| Formula | Symmetry | Case | Functional | Remark | E_f [eV] |
|---|---|---|---|---|---|
| monoclinic ordered Sn0.3125Ge0.5625Si0.125 | Cm | neutral tin vacancy (V_Sn) (site 2 of 5), 48-atom supercell, referenced to the pure elements | GAM | doubtful: it includes the strain energy of another functional's geometry | -1.10 |
| hexagonal Nb4InGaB2 | P-6m2 | neutral gallium-on-indium antisite defect (Ga_In), 32-atom supercell, referenced to the pure elements | PET-OMat-S (machine-learned potential) | - | -0.19 |
| tetragonal BaCa2LaNi | P4/mmm | neutral lanthanum-on-barium antisite defect (La_Ba), 30-atom supercell, referenced to the pure elements | HSE06 | doubtful: it includes the strain energy of another functional's geometry | 0.25 |
| tetragonal Ba2Ti5O9 | P4/mmm | neutral titanium vacancy (V_Ti) (6-fold site), 32-atom supercell, referenced to the pure elements | HSE06 | doubtful: it includes the strain energy of another functional's geometry | 7.19 |
| tetragonal TlCuSe | P4/nmm | neutral copper vacancy (V_Cu), 24-atom supercell, referenced to the pure elements | rev-vdW-DF2 | - | 0.01 |
| Hf2Pd9Bi | P4/mmm | neutral Hf-on-Pd antisite (site 2 of 4), 24-atom cell, from the pure elements | r2SCAN+SOC | doubtful: it includes the strain energy of another functional's geometry | 2.30 |
| tetragonal AgInGeSe4 | I-4 | neutral silver vacancy (V_Ag), 35-atom supercell, referenced to the pure elements | r2SCAN+D3(BJ)-ATM | - | 1.30 |
| orthorhombic Sr4MoVO8 | Cmmm | neutral oxygen vacancy (Vac_O) (next to 1 Mo), 28-atom supercell, referenced to the pure elements | r2SCAN | - | 5.95 |
| tetragonal Nb2Cr | I4/mmm | neutral niobium-on-chromium antisite defect (Nb_Cr), Cr-rich limit, 27-atom supercell | r2SCAN | - | -0.21 |
| rhombohedral SrIrRh2Ga4 | R-3m | neutral iridium vacancy (V_Ir), 32-atom supercell, referenced to the pure elements | PBEsol | - | 0.64 |
| tetragonal Y3Pd12Bi | P4/mmm | neutral interstitial yttrium (Y_i), 32-atom supercell, referenced to the pure elements | PET-OMat-S (machine-learned potential) | - | 4.08 |
| HfFe6Ga6 | Immm | neutral Hf-on-Fe antisite (site 2 of 2), 26-atom cell, from the pure elements | PET-OMat-S (machine-learned potential) | - | 1.12 |
| orthorhombic Al2B4N3P3 | C222 | neutral nitrogen vacancy (V_N) (next to 2 B), 48-atom supercell, referenced to the pure elements | HSE06 | doubtful: it includes the strain energy of another functional's geometry | 3.88 |
| SrIr2In9 | P6/mmm | neutral Ir vacancy, 36-atom cell, from the pure elements | MACE-MPA-0 (machine-learned potential) | - | 0.85 |
| PdSnS | P213 | neutral Sn vacancy, 24-atom cell, from the pure elements | HSE06 | doubtful: it includes the strain energy of another functional's geometry | 3.16 |
| Sr5Al5Sn | P-6m2 | neutral Al vacancy (6-fold site), 44-atom cell, from the pure elements | LDA | doubtful: it includes the strain energy of another functional's geometry | 1.68 |
| rhombohedral ordered Hf0.5Ti0.5N | R3m | neutral boron in an interstitial position (B_i), 28-atom supercell, referenced to the pure elements | HSE06 | doubtful: it includes the strain energy of another functional's geometry | 1.53 |
| Mo2Ru2CN | Pm | neutral Ru vacancy (next to 1 C and 2 N), 36-atom cell, from the pure elements | MACE-MPA-0 (machine-learned potential) | - | 0.89 |
| tetragonal SnGeSi4N8 | I-4 | neutral silicon-on-nitrogen antisite defect (Si_N) (next to 2 Si), 28-atom supercell, referenced to the pure elements | SevenNet-0 (machine-learned potential) | - | 5.23 |
| monoclinic Zr2TiSn2Se10 | C2/m | neutral titanium-on-zirconium antisite defect (Ti_Zr), 30-atom supercell, referenced to the pure elements | SCAN+rVV10 | doubtful: it includes the strain energy of another functional's geometry | 0.80 |
| orthorhombic Sc6Ru5Co | Immm | neutral cobalt-on-ruthenium antisite defect (Co_Ru) (site 2 of 3), 24-atom supercell, referenced to the pure elements | HSE06 | doubtful: it includes the strain energy of another functional's geometry | 0.98 |
| monoclinic ordered HfS1.5Se0.5 | Pm | neutral interstitial hafnium (Hf_i), 24-atom supercell, referenced to the pure elements | HSE06+D3(BJ) | doubtful: it includes the strain energy of another functional's geometry | -0.91 |
| CdZn2Se3 | I-4m2 | neutral Cd vacancy, 30-atom cell, from the pure elements | PBEsol | - | 3.02 |
| Ca2Pt7GaP3 | I-4m2 | neutral O interstitial, 26-atom cell, from the pure elements | MACE-MPA-0 (machine-learned potential) | - | -1.75 |